DFT results

β-Si3N4(0001) with 6.0 NH2 and 6.0 NH per nm², etch step (*N)2SiF2 + H(g) → (*N)SiF2• + *NH (H• breaking the Si-N back bond, from the N side; once the site has reacted with 1 HF; the site also has a dative bond to *NH2), 1.50 nm² cell by r2SCAN+rVV10 (remark: its electronic state is in doubt) -> N-H distance of the newly formed bond in the product 1.01 Å